phosphorus interstitial in amorphous TiB2 (largest interstitial voids as initial sites, relaxed, arithmetic mean over sites) was studied in RPBE on r²SCAN geometries (remark: the same calculation in r2SCAN missed its lab check; a learned potential made the glass; the glass settled further at some sites; single hops understate the barrier to diffusion), where its smallest single-jump activation barrier equals 1.57 eV.
gaseous InEtCl (name: chloro(ethyl)indium) was studied in G0W0@ωB97X-D3(BJ)//ωB97X-D3(BJ) (remark: not checked against measurements), where its binding energy of the occupied level numbered 7 from the HOMO, degenerate sets counted once equals 13.2 eV, its binding energy of the occupied level numbered 8 from the HOMO, degenerate sets counted once equals 13.5 eV, its binding energy of the occupied level numbered 9 from the HOMO, degenerate sets counted once equals 14.9 eV, its binding energy of the occupied level numbered 10 from the HOMO, degenerate sets counted once equals 15.6 eV, its binding energy of the occupied level numbered 11 from the HOMO, degenerate sets counted once equals 20.4 eV and its binding energy of the occupied level numbered 12 from the HOMO, degenerate sets counted once equals 23.3 eV.
The reaction Ni* + 2 HCl(g) + 2 PMe3(g) → Ni vacancy holding 2 H + NiCl2(PMe3)2(g) at a top Ni atom (originally bonded to 5 O) on bare (100) facet of NiO (A = 1.38 nm² per surface cell) was studied in r²SCAN+rVV10 (remark: not checked against measurements; another spin state is close in energy), where its overall reaction energy, normalized per atom removed equals -2.69 eV.
Within TASK, a Se vacancy with added H near the interface of amorphous Al2O3 on monolayer WSe2 (1.6 Å into the monolayer WSe2 from interface 1) (remark: one site in one model; shallow levels aren't counted; the passivant doesn't stay bonded at the defect; includes a wider rearrangement of the stack; the defect moves or rebonds away from this site; its depth differs with its charge) is found to have a stable charge q (EF at the ML WSe2 VBM) of 1 e and a lowest-energy charge state when the Fermi level is at the conduction band edge of the WSe2 monolayer of -1 e.
Within RPBE//r²SCAN+rVV10, the reaction Mg* + NMe3(g) → Mg(NMe3)* at a top Mg atom (originally bonded to 5 F) on MgF2(110) slab (A = 1.58 nm² per surface cell) (remark: not checked against measurements) is found to have a reaction energy of ligand uptake of -0.29 eV.
A C interstitial defect (C(i)) in vanadium nitride V2N (P-31m) (another low-energy site, C takes the site of one N and kicks it out, C with 6 V neighbors and 0.01 Å from the nearest ideal N site, host N off-lattice) was studied in r²SCAN, where its ħω_min of the three C normal modes (frozen host) equals 81 meV, its ħω_2 of C in the frozen host (ω1 ≤ ω2 ≤ ω3) equals 84 meV and its highest vibrational mode energy ħω of C (host atoms fixed) equals 87 meV.
A complex of Ga-site Mn and Ga-site Cd (MnGa–CdGa) in gallium nitride GaN (charge +1, spin 1, about Cs symmetry, nucleus: Mn with 4 N at 1.74 to 1.83 Å, part of the defect and with the most spin) was studied in HSE06, where its spin density integrated over the atom's Voronoi cell equals 2.210 electrons, its Ns↑ − Ns↓ in the atom's PAW sphere equals 0.016 electrons, its integrated p spin density inside the atomic PAW sphere equals -0.006 electrons and its d-orbital spin population in the atom's PAW sphere equals 2.172 electrons.
Within PBEsol, O grain boundary diffusion along the Σ9 (221)[1-10] symmetric tilt boundary in fcc Ag (remark: the same calculation in r2SCAN missed its lab check) is found to have a segregation energy referenced to the solute's lowest-energy site in bulk Ag (negative values favor segregation) of -0.89 eV.
Within harmonic transition-state theory on rev-vdW-DF2, the reaction Ni(iPr-amd)2* → Ni(CH3CH(CH3)NC(CH2)NCH(CH3)CH3)(iPr-amd)* + H* on Ni/Si-terminated NiSi(111) precovered with 0.6 iPr-amd per nm² (1.54 nm² cell, iPr-amd: N,N'-diisopropylacetamidinate) (remark: this method missed its lab check on clean surfaces' barriers; may be too fast, as any rise to the separated fragments isn't counted) is found to have a log10 of the reactive sticking probability at 300 °C, assuming no blocking by the layer of -1.8.
Within r²SCAN-D4/SMD//B3LYP-D4 with 12 explicit outer waters, the aqueous equilibrium [Cd(SO4)(H2O)5] + SO4²⁻ ⇌ [Cd(SO4)2(H2O)4]²⁻ + H2O (ligand, in any protonation state: sulfate) (remark: the same calculation in ωB97M-V/SMD missed its lab check; the method's mean absolute error on like measurements is 2.9 log units) is found to have a log10 of the association constant at 25 °C of -1.4.
Within RPBE//rev-vdW-DF2, Zr(N(CH3)2)4 adsorbed on Al-terminated D023-ZrAl3(110) (remark: the same calculation in rev-vdW-DF2 missed its lab check) is found to have an E_ads (negative if bound) of -0.17 eV and an E_form using solid Zr and CH4, NH3 and H2 gases as references of 7.45 eV.
Within PBE0-D3(BJ) on r²SCAN+rVV10 geometries, one H2 molecule in Y2O3 in non-crystalline form (remark: not checked against measurements; a learned potential made the glass; for the intact gas, which may also react with the glass; in some cells counted from a lower form of the glass, or a lower path may be missing) is found to have a median of ETS − E_gas for permeation over 5 cells (TS: highest point of the easiest path through the glass, gas: free-gas reference state) of 1.35 eV and a median diffusion activation energy ED (5 cells, maximum along the most favourable pathway through the glass, measured from the most stable site) of 1.47 eV.
Within PBEsol ΔSCF on r²SCAN+rVV10 geometries, a Ta atom (in F5Ta; bonded to 5 F, and to Cl of the surface) of reacted TaF5 (turned into ClF5Ta (with Cl from the slab, on Si)) on chlorine-passivated Si(100)-2×1 surface with a single Cl on every dimer atom (coverage 0.85 × 10¹⁴ cm⁻²) (remark: not checked against measurements; other products may be lower; less sure, as electrons probably drifted into a level that the hole pulls down; less sure for a transition metal in a compound) is found to have a Ta 4f7/2 CLS relative to Ta coordinated to 5 F in an isolated TaF5 molecule of -2.54 eV.
Within RPBE//rev-vdW-DF2, I* on Al-terminated Ni2Al3(10-11) (* = surface-bound atom) (remark: the same calculation in rev-vdW-DF2 missed its lab check on binding energies) is found to have a harmonic Gibbs free energy of adsorption at 10 Pa and 200 °C of -1.97 eV, a harmonic Gibbs free energy of adsorption at 10 Pa and 300 °C of -1.76 eV and a harmonic Gibbs free energy of adsorption at 10 Pa and 400 °C of -1.56 eV.
The recoil ejection of H from the surface of amorphous Si2N2O with 1.7 NH2, 3.4 OH and 3.4 NH per 100 Å² (topmost H, bonded to 1 surface N atom, initial velocity along the outward normal, 1.18 nm² supercell, T = 0 K) was studied in r²SCAN+rVV10 on r²SCAN geometries (remark: not checked against measurements; a learned potential made the glass), where its ΔE for removal of neutral H to infinity (all atoms frozen) equals 5.07 eV.
Within HSE06, a complex of a Na interstitial defect and Si-site B (Na(i)–B(Si)) in quartz (SiO2) (P3221) (charge -1, spin 1/2, about C1 symmetry, nucleus: B with 4 O at 1.44 to 1.51 Å, part of the defect, 5.3 Å from the atom with the most spin) (remark: this charge is never the stable one; in a test radical the isotropic part was over 25% off the all-electron value) is found to have an isotropic component of the boron-11 hyperfine interaction of 0.05 MHz and a ¹¹B anisotropic hyperfine constant b (A∥ = a + 2b) of 0.14 MHz.
Within RPBE//r²SCAN+rVV10, the etch step (*Ge)(*GeH)2Ge(OH) + HF(g) → (*GeH)2GeF(OH) + *GeH (HF breaking the Ge-Ge back bond) on H-terminated Ge(110) (one H per surface Ge atom) (1.36 nm² slab model) (remark: r2SCAN+rVV10 missed its lab check on barriers) is found to have an Ea (from the adsorbed state) of 1.78 eV, a transition-state energy minus the sum of the isolated reactant energies of 1.47 eV and a backward barrier of 1.35 eV.
A Zn atom (neighbours O at 1.93, 1.93, 1.96 and 2.08 Å; nearest metal In at 2.95 Å; 2.21 Å from the defect) at an O vacancy (charge +2; the missing O was bonded to 3 In and 1 Zn; nearest metals In at 2.0 Å, Zn at 2.2 Å, In at 2.2 Å, In at 2.9 Å and Zn at 3.1 Å) in amorphous InGaZnO_x (In/Ga/Zn molar ratio 10/1/1) was studied in HSE06 on r²SCAN geometries (remark: such values missed their lab check; a learned potential made the glass; includes a lasting rearrangement of the glass), where its electric quadrupole interaction constant C_Q(⁶⁷Zn) equals 22.2 MHz and its electric-field-gradient (EFG) asymmetry η equals 0.67.
An O atom (bonded to 3 In and 1 Ga; 3.96 Å from the defect) at an O vacancy holding one H (charge -1; as H on metal; the missing O was bonded to 2 In and 2 Zn; nearest metals Zn at 1.9 Å, In at 2.2 Å, In at 2.3 Å, Zn at 2.3 Å and Zn at 3.0 Å) in amorphous InGaZnO_x (In/Ga/Zn molar ratio 3/1/1) was studied in r²SCAN (remark: not checked against measurements; a learned potential made the glass; it may ionize in a larger cell; metals trap two of the electrons, and in HSE06 such forms are almost never as stable as charge +1; without the cell's charged background, about 0.2 eV higher per unit of positive charge; with the core hole its sign may differ), where its initial-state O 1s core-level binding energy shift relative to the O average in the defect-free film equals 0.26 eV and its initial-state O 1s core-level binding energy shift relative to the same atom in the defect-free structure equals -0.02 eV.
A complex of Hf-site Si and Hf-site Mg (SiHf–MgHf) in m-HfO2 (charge -1, spin 1/2, about C1 symmetry, nucleus: Mg with 6 O at 2.06 to 2.30 Å, part of the defect, 3.1 Å from the atom with the most spin) was studied in HSE06 (remark: this charge is never the stable one), where its e²qQ/h for ²⁵Mg equals 8.84 MHz, its EFG asymmetry (Vxx − Vyy)/Vzz equals 0.44 and its spin density integrated over the atom's Voronoi cell equals 0.001 electrons.
Within r²SCAN, Ge segregant at the O-terminated Mo(110)/SiO2(0001) coincidence interface (SiO2 as α-quartz) (ground-state solute site, one solute per 1.19 nm² of interface, lattice-matched at 17:6 surface cells with a 4.7° twist, SiO2 strained by -0.9% and -4.3%) (remark: an idealized interface, with no sites tried inside the SiO2; the partner has distorted) is found to have a minimum Ge-Mo distance from the solute of 2.59 Å, a minimum Ge-O distance from the solute of 3.24 Å, a minimum Ge-Si distance from the solute of 3.57 Å, a q_Bader of the Ge solute of -0.44 e and a Voronoi volume of the Ge solute of 16.7 Å3.
Within HSE06 ΔSCF on r²SCAN+rVV10 geometries, an O atom (bonded to C; accepting an H bond from O) of intact adsorbed hexafluoroacetylacetone (enol) on bare MgO(100) (coverage 0.71 per nm²) (remark: its lab check passed, but had no case like this; at best metastable, as a reacted form is lower; a bond of the surface opens) is found to have an O 1s core ionization energy (relative to the vacuum level of the surface with no adsorbate, calibrated using one experimental peak) of 535.56 eV and an EB(O 1s) − EB(substrate O 1s) of 1.87 eV.
the aqueous cleavage of the Ge-S bond of Ge(OH)3-SGeH3 (a cluster model of sulfur-passivated germanium) by HF (extra explicit waters: 3, etchant: 1 M, mechanism: associative) was studied in ωB97M-V/SMD//B3LYP-D4 (remark: this method missed its lab check), where its electronic part (gas phase) of the Gibbs activation barrier at 25 °C equals -18.3 kJ mol⁻¹, its implicit-solvent correction to the activation free energy at 25 °C equals 31.8 kJ mol⁻¹, its ΔZPE‡ at 25 °C equals 2.2 kJ mol⁻¹, its thermal enthalpy correction to ΔG‡ (excluding ZPE) at 25 °C equals -1.5 kJ mol⁻¹ and its entropic contribution (−TΔS‡) to the Gibbs free energy of activation at 25 °C equals 56.0 kJ mol⁻¹.
An O atom (bonded to 1 In and 2 Ga at 1.82 to 2.21 Å) in amorphous In-Ga-Zn oxide (In:Ga:Zn = 1:2:1) (defect-free, quenched sample 6) was studied in r²SCAN (remark: such values missed their lab check; a learned potential made the glass), where its C_Q (e²qQ/h) of ¹⁷O equals 5.20 MHz and its electric-field-gradient (EFG) asymmetry η equals 0.45.